First-principles data

Ba₂YGaTe₅ (No. 36), K substituting for Ba, Wyckoff position 4a at (0, 0.13, 0.36), chemical potentials most favourable to the defect by r2SCAN+rVV10 with HSE06 band edges (remark: further charges may be stable) -> E_form (E_F at midgap) 0.55 eV